Relaxed structures from a DFT study of atomic H adsorbed on Al/Co-terminated CoAl(110) precovered with 6.6 CO per nm²

They can include metastable forms and reference structures, such as a clean host or a free molecule. Learned potentials proposed many of the starting structures, and made any amorphous part.

A slab (Al32C6Co32HO6), relaxed in rev-vdW-DF2 with the first 32 atoms held:
77
Lattice="9.8332 0 0 -3.2777 9.2708 0 0 0 22.5" pbc="T T F"
Al 0 0 6
Co 2.458 0 6
Al 4.917 0 6
Co 7.375 0 6
Co -0.819 2.318 6
Al 1.639 2.318 6
Co 4.097 2.318 6
Al 6.555 2.318 6
Al -1.639 4.635 6
Co 0.819 4.635 6
Al 3.278 4.635 6
Co 5.736 4.635 6
Co -2.458 6.953 6
Al 0 6.953 6
Co 2.458 6.953 6
Al 4.917 6.953 6
Co 0.819 1.159 8.007
Al 3.278 1.159 8.007
Co 5.736 1.159 8.007
Al 8.194 1.159 8.007
Al 0 3.477 8.007
Co 2.458 3.477 8.007
Al 4.917 3.477 8.007
Co 7.375 3.477 8.007
Co -0.819 5.794 8.007
Al 1.639 5.794 8.007
Co 4.097 5.794 8.007
Al 6.555 5.794 8.007
Al -1.639 8.112 8.007
Co 0.819 8.112 8.007
Al 3.278 8.112 8.007
Co 5.736 8.112 8.007
Al 4.923 0.007 10.01
Co 7.381 0.002 10.032
Co -0.789 2.296 10.008
Al 1.651 2.31 10.008
Co 4.107 2.323 10.032
Al 6.568 2.326 10
Co 0.819 4.629 10.032
Al 3.273 4.641 9.997
Co 5.72 4.647 9.995
Al 8.19 4.621 10
Al -0.004 6.945 10.01
Co 7.374 6.942 10.031
Co 2.432 6.972 10.002
Al 4.91 6.955 9.997
Al -3.267 9.262 10.008
Co -0.81 9.264 10.028
Co 7.394 3.463 11.919
Co 4.094 5.796 11.935
Al 3.305 1.158 12.033
Al 8.225 1.157 12.041
Al 0.012 3.449 12.042
Al 1.663 5.799 12.037
Al -1.629 8.086 12.033
Al 3.282 8.088 12.037
Co 0.85 1.137 12.076
Co 5.785 1.188 12.078
Co 2.491 3.48 12.059
Al 4.943 3.504 12.054
Co -0.83 5.739 12.078
Al 6.538 5.76 12.053
Co 0.822 8.111 12.053
Co 5.744 8.08 12.059
H 3.349 6.323 13.2
C 0.899 1.102 13.822
C 5.935 1.42 13.796
C 2.572 3.658 13.794
C -1.003 5.526 13.796
C 5.604 7.944 13.794
C 0.848 8.093 13.794
O 6.023 1.552 14.945
O 2.628 3.772 14.946
O -1.101 5.403 14.946
O 5.516 7.852 14.946
O 0.936 1.074 14.979
O 0.87 8.078 14.954

A slab (Al32C6Co32HO6), relaxed in rev-vdW-DF2 with the first 32 atoms held:
77
Lattice="9.8332 0 0 -3.2777 9.2708 0 0 0 22.5" pbc="T T F"
Al 0 0 6
Co 2.458 0 6
Al 4.917 0 6
Co 7.375 0 6
Co -0.819 2.318 6
Al 1.639 2.318 6
Co 4.097 2.318 6
Al 6.555 2.318 6
Al -1.639 4.635 6
Co 0.819 4.635 6
Al 3.278 4.635 6
Co 5.736 4.635 6
Co -2.458 6.953 6
Al 0 6.953 6
Co 2.458 6.953 6
Al 4.917 6.953 6
Co 0.819 1.159 8.007
Al 3.278 1.159 8.007
Co 5.736 1.159 8.007
Al 8.194 1.159 8.007
Al 0 3.477 8.007
Co 2.458 3.477 8.007
Al 4.917 3.477 8.007
Co 7.375 3.477 8.007
Co -0.819 5.794 8.007
Al 1.639 5.794 8.007
Co 4.097 5.794 8.007
Al 6.555 5.794 8.007
Al -1.639 8.112 8.007
Co 0.819 8.112 8.007
Al 3.278 8.112 8.007
Co 5.736 8.112 8.007
Al 4.903 0.01 10.006
Co 7.345 0.009 10.012
Al 1.638 2.318 10.015
Co 4.092 2.332 10.024
Al 6.555 2.317 10.004
Co 9.017 2.304 10.027
Al -1.623 4.625 10.004
Co 0.833 4.638 10.028
Co 5.768 4.625 10.011
Al 3.293 4.657 10.014
Co -2.439 6.927 10.011
Al 0 6.954 10.005
Co 2.44 6.977 10.012
Al 4.916 6.953 9.978
Al 6.54 9.249 10.014
Co -0.833 9.27 10.025
Co 4.147 5.874 11.947
Co 5.679 8.037 11.947
Al 8.185 1.107 12.034
Al 3.251 1.174 12.019
Al 0.024 3.463 12.021
Al 4.922 3.527 12.028
Al 1.681 5.817 12.036
Al -1.68 8.093 12.03
Co 0.794 1.127 12.081
Co 5.707 1.185 12.059
Co 2.481 3.511 12.081
Co 7.399 3.454 12.06
Co -0.8 5.784 12.06
Al 6.579 5.775 12.065
Co 0.794 8.126 12.059
Al 3.257 8.13 12.078
H 5.117 6.811 12.994
C 0.7 0.98 13.813
C 5.563 1.301 13.798
C 7.538 3.339 13.799
C 2.586 3.65 13.813
C -0.755 5.747 13.807
C 0.75 8.163 13.806
O 5.45 1.393 14.947
O 7.648 3.25 14.949
O 0.652 0.901 14.97
O 2.641 3.724 14.97
O -0.727 5.719 14.965
O 0.72 8.191 14.963

A slab (Al32C6Co32HO6), relaxed in rev-vdW-DF2 with the first 32 atoms held:
77
Lattice="9.8332 0 0 -3.2777 9.2708 0 0 0 22.5" pbc="T T F"
Al 0 0 6
Co 2.458 0 6
Al 4.917 0 6
Co 7.375 0 6
Co -0.819 2.318 6
Al 1.639 2.318 6
Co 4.097 2.318 6
Al 6.555 2.318 6
Al -1.639 4.635 6
Co 0.819 4.635 6
Al 3.278 4.635 6
Co 5.736 4.635 6
Co -2.458 6.953 6
Al 0 6.953 6
Co 2.458 6.953 6
Al 4.917 6.953 6
Co 0.819 1.159 8.007
Al 3.278 1.159 8.007
Co 5.736 1.159 8.007
Al 8.194 1.159 8.007
Al 0 3.477 8.007
Co 2.458 3.477 8.007
Al 4.917 3.477 8.007
Co 7.375 3.477 8.007
Co -0.819 5.794 8.007
Al 1.639 5.794 8.007
Co 4.097 5.794 8.007
Al 6.555 5.794 8.007
Al -1.639 8.112 8.007
Co 0.819 8.112 8.007
Al 3.278 8.112 8.007
Co 5.736 8.112 8.007
Al 4.901 0.011 10.004
Co 7.344 0.009 10.011
Co -0.815 2.304 10.025
Al 1.64 2.317 10.015
Co 4.095 2.331 10.027
Al 6.556 2.318 10.004
Al -1.625 4.626 10.006
Co 0.834 4.636 10.025
Co 5.765 4.627 10.012
Al 3.293 4.657 10.014
Co -2.44 6.929 10.012
Al -0.001 6.953 10.004
Co 2.438 6.98 10.012
Al 4.917 6.953 9.978
Al 6.54 9.25 10.014
Co -0.834 9.269 10.027
Co 4.155 5.869 11.948
Co 5.685 8.033 11.948
Al 8.19 1.112 12.029
Al 3.256 1.175 12.02
Al 0.025 3.459 12.019
Al 4.925 3.525 12.034
Al 1.683 5.815 12.029
Al -1.684 8.088 12.035
Co 0.797 1.125 12.082
Co 5.717 1.177 12.059
Co 2.483 3.51 12.082
Co 7.399 3.455 12.058
Co -0.788 5.777 12.059
Al 6.578 5.779 12.078
Co 0.793 8.126 12.06
Al 3.252 8.129 12.066
H 4.717 7.095 12.995
C 0.691 0.99 13.815
C 5.629 1.241 13.804
C 7.488 3.39 13.803
C 2.584 3.655 13.814
C -0.672 5.702 13.802
C 0.673 8.203 13.802
O 0.634 0.919 14.971
O 5.564 1.287 14.96
O 7.556 3.342 14.959
O 2.638 3.732 14.97
O -0.579 5.642 14.954
O 0.579 8.264 14.955

A slab (Al32C6Co32HO6), relaxed in rev-vdW-DF2 with the first 32 atoms held:
77
Lattice="9.8332 0 0 -3.2777 9.2708 0 0 0 22.5" pbc="T T F"
Al 0 0 6
Co 2.458 0 6
Al 4.917 0 6
Co 7.375 0 6
Co -0.819 2.318 6
Al 1.639 2.318 6
Co 4.097 2.318 6
Al 6.555 2.318 6
Al -1.639 4.635 6
Co 0.819 4.635 6
Al 3.278 4.635 6
Co 5.736 4.635 6
Co -2.458 6.953 6
Al 0 6.953 6
Co 2.458 6.953 6
Al 4.917 6.953 6
Co 0.819 1.159 8.007
Al 3.278 1.159 8.007
Co 5.736 1.159 8.007
Al 8.194 1.159 8.007
Al 0 3.477 8.007
Co 2.458 3.477 8.007
Al 4.917 3.477 8.007
Co 7.375 3.477 8.007
Co -0.819 5.794 8.007
Al 1.639 5.794 8.007
Co 4.097 5.794 8.007
Al 6.555 5.794 8.007
Al -1.639 8.112 8.007
Co 0.819 8.112 8.007
Al 3.278 8.112 8.007
Co 5.736 8.112 8.007
Co 2.464 0.005 10.029
Al 4.925 0.014 9.993
Co -0.815 2.305 10.028
Al 1.638 2.32 10.008
Co 4.079 2.337 10.009
Al 6.554 2.305 10.001
Co 0.816 4.64 10.029
Al 3.271 4.643 9.998
Co 5.74 4.623 10.024
Al 8.194 4.624 10.018
Co -2.449 6.94 10.033
Al 4.923 6.946 9.997
Al 0.002 6.956 10.011
Co 2.439 6.977 10
Co 4.124 9.248 10.005
Al -3.267 9.26 10.008
Co 5.75 1.145 11.915
Co 4.107 5.789 11.926
Al 8.2 1.115 12.034
Al 3.295 1.178 12.038
Al 0.006 3.468 12.031
Al 1.673 5.817 12.033
Al -1.615 8.104 12.034
Al 3.304 8.088 12.039
Co 0.829 1.151 12.064
Co 7.367 3.408 12.087
Co 2.475 3.493 12.071
Al 4.919 3.473 12.063
Co -0.799 5.784 12.076
Al 6.557 5.753 12.056
Co 5.766 8.061 12.07
Co 0.856 8.158 12.056
H 3.372 6.316 13.195
C 0.821 1.153 13.809
C 7.235 3.155 13.804
C 2.522 3.689 13.806
C -0.811 5.794 13.821
C 5.667 7.892 13.806
C 1.044 8.378 13.768
O 1.155 8.497 14.919
O 0.815 1.155 14.969
O 7.168 3.002 14.953
O 2.553 3.817 14.957
O -0.817 5.798 14.98
O 5.612 7.776 14.958

A slab (Al32C6Co32HO6), relaxed in rev-vdW-DF2 with the first 32 atoms held:
77
Lattice="9.8332 0 0 -3.2777 9.2708 0 0 0 22.5" pbc="T T F"
Al 0 0 6
Co 2.458 0 6
Al 4.917 0 6
Co 7.375 0 6
Co -0.819 2.318 6
Al 1.639 2.318 6
Co 4.097 2.318 6
Al 6.555 2.318 6
Al -1.639 4.635 6
Co 0.819 4.635 6
Al 3.278 4.635 6
Co 5.736 4.635 6
Co -2.458 6.953 6
Al 0 6.953 6
Co 2.458 6.953 6
Al 4.917 6.953 6
Co 0.819 1.159 8.007
Al 3.278 1.159 8.007
Co 5.736 1.159 8.007
Al 8.194 1.159 8.007
Al 0 3.477 8.007
Co 2.458 3.477 8.007
Al 4.917 3.477 8.007
Co 7.375 3.477 8.007
Co -0.819 5.794 8.007
Al 1.639 5.794 8.007
Co 4.097 5.794 8.007
Al 6.555 5.794 8.007
Al -1.639 8.112 8.007
Co 0.819 8.112 8.007
Al 3.278 8.112 8.007
Co 5.736 8.112 8.007
Al 0 0 9.978
Al 4.916 -0.001 10.004
Co 7.355 0.027 10.012
Al 1.623 2.296 10.014
Co 4.083 2.315 10.027
Al 6.54 2.329 10.004
Co 8.982 2.328 10.012
Al -1.639 4.636 10.004
Co 0.823 4.621 10.024
Al 3.278 4.635 10.015
Co 5.733 4.649 10.027
Co -2.429 6.944 10.012
Al 0.014 6.943 10.006
Co 2.473 6.954 10.025
Al 4.932 6.975 10.014
Co -0.801 9.246 10.012
Co 0.768 1.079 11.947
Co 5.794 8.187 11.948
Al 3.234 1.134 12.035
Al -0.006 3.429 12.029
Al 4.893 3.492 12.02
Al 1.664 5.776 12.018
Al 6.563 5.845 12.034
Al 3.321 8.132 12.029
Co 5.712 1.171 12.059
Al 8.169 1.177 12.066
Co 2.435 3.441 12.081
Co 7.353 3.497 12.059
Co -0.793 5.771 12.058
Co 4.121 5.826 12.081
Al -1.616 8.095 12.079
Co 0.849 8.096 12.058
H 9.626 0.147 12.994
C 5.616 1.235 13.804
C 2.324 3.298 13.812
C 7.239 3.585 13.802
C -0.688 5.69 13.802
C 4.215 5.965 13.814
C 0.949 8.028 13.803
O 5.545 1.284 14.959
O 2.263 3.221 14.968
O 7.149 3.652 14.955
O -0.607 5.627 14.956
O 4.264 6.037 14.97
O 1.025 7.975 14.957
